DFT (r2SCAN) predicts that anatase TiO₂ (I41/amd) doped with W on 3.12% of the Ti sites (9.1×10²⁰ cm⁻³) (ordered array of charge-neutral dopants, undoped r2SCAN cell parameters, dopant point group -42m) (remark: not checked against measurements) has an avg. NN bond length at the W atom of 1.920 angstrom, a smallest interatomic separation between W and its nearest neighbors (NN) of 1.904 angstrom, a largest first-shell W–neighbor separation of 1.951 angstrom, a distance of W from the ideal lattice position of 0.00 angstrom and a ⟨dNN⟩ of the replaced atom in the pure host of 1.951 angstrom.